Simulation summary

Compound & Space group & System & Method & Energy relative to the C2 order with 48% unlike pairs [meV/atom] \\
\hline
In7P5As2 & C2, no. 5 & C2 order with 43% unlike pairs & PBEsol & -0.148 \\